First-principles data

NiAs-type barium oxide
functional: r²SCAN
lattice thermal conductivity along the most conductive direction at 300 K (BTE, r2SCAN): 4.99 W/m·K

YAlSe₃ (P2₁/c, monoclinic), temperature: 300, grain: 20
functional: r²SCAN
lattice thermal conductivity along the most conductive direction at 300 K (BTE, r2SCAN): 0.94 W/m·K
average lattice thermal conductivity κL at 300 K without isotope scattering (Boltzmann transport equation, r2SCAN): 0.90 W/m·K
four-phonon (4ph) share of scattering among the phonons responsible for heat transport at 300 K from the Peierls–Boltzmann equation in r2SCAN: 16.0 %
κ-weighted median phonon MFP (r2SCAN, BTE, 300 K): 12.2 nm
κL along a at 300 K (BTE, r2SCAN): 0.88 W/m·K
lattice contribution to the thermal conductivity along b at 300 K (Boltzmann transport, r2SCAN meta-GGA): 0.94 W/m·K

CdGa₄Sb₄Se (Cm, monoclinic), temperature: 300
functional: r²SCAN
lattice thermal conductivity along the most conductive direction at 300 K (BTE, r2SCAN): 10.80 W/m·K
average lattice thermal conductivity κL at 300 K without isotope scattering (Boltzmann transport equation, r2SCAN): 9.40 W/m·K
four-phonon (4ph) share of scattering among the phonons responsible for heat transport at 300 K from the Peierls–Boltzmann equation in r2SCAN: 16.0 %
κ-weighted median phonon MFP (r2SCAN, BTE, 300 K): 245.5 nm
κL along a at 300 K (BTE, r2SCAN): 8.66 W/m·K
lattice contribution to the thermal conductivity along b at 300 K (Boltzmann transport, r2SCAN meta-GGA): 10.80 W/m·K

CaAs₂P (P1̄, triclinic), temperature: 300
functional: r²SCAN+rVV10
remark: without scattering by electrons
lattice thermal conductivity along the most conductive direction at 300 K (BTE, r2SCAN): 4.08 W/m·K
average lattice thermal conductivity κL at 300 K without isotope scattering (Boltzmann transport equation, r2SCAN): 3.41 W/m·K
κL along a at 300 K (BTE, r2SCAN): 2.72 W/m·K
lattice contribution to the thermal conductivity along b at 300 K (Boltzmann transport, r2SCAN meta-GGA): 3.94 W/m·K
lattice thermal conductivity along the c axis at 300 K (BTE, r2SCAN): 3.67 W/m·K

AgGaSnSe₄ (I4̄, tetragonal)
functional: r²SCAN
lattice thermal conductivity along the most conductive direction at 300 K (BTE, r2SCAN): 2.25 W/m·K

BaGa2O3S (Imm2)
functional: r²SCAN
lattice thermal conductivity along the most conductive direction at 300 K (BTE, r2SCAN): 2.12 W/m·K

TlLaI (R-3m)
functional: r²SCAN+rVV10
lattice thermal conductivity along the most conductive direction at 300 K (BTE, r2SCAN): 3.18 W/m·K

Hg₂BeTe₃ (Cc, monoclinic), temperature: 300
functional: r²SCAN
lattice thermal conductivity along the most conductive direction at 300 K (BTE, r2SCAN): 0.88 W/m·K
average lattice thermal conductivity κL at 300 K without isotope scattering (Boltzmann transport equation, r2SCAN): 0.78 W/m·K
four-phonon (4ph) share of scattering among the phonons responsible for heat transport at 300 K from the Peierls–Boltzmann equation in r2SCAN: 26.9 %
κ-weighted median phonon MFP (r2SCAN, BTE, 300 K): 85.5 nm
κL along a at 300 K (BTE, r2SCAN): 0.76 W/m·K
lattice contribution to the thermal conductivity along b at 300 K (Boltzmann transport, r2SCAN meta-GGA): 0.70 W/m·K

KAuSe2 (P4/mbm)
functional: r²SCAN
lattice thermal conductivity along the most conductive direction at 300 K (BTE, r2SCAN): 6.92 W/m·K

CsLaZnTe₃ (Cmcm, orthorhombic)
functional: r²SCAN
lattice thermal conductivity along the most conductive direction at 300 K (BTE, r2SCAN): 1.15 W/m·K

Zn2GeS4 (I-42m)
functional: r²SCAN
lattice thermal conductivity along the most conductive direction at 300 K (BTE, r2SCAN): 16.87 W/m·K

La₃AsS₆ (Cmc2₁, orthorhombic)
functional: r²SCAN+rVV10
lattice thermal conductivity along the most conductive direction at 300 K (BTE, r2SCAN): 1.35 W/m·K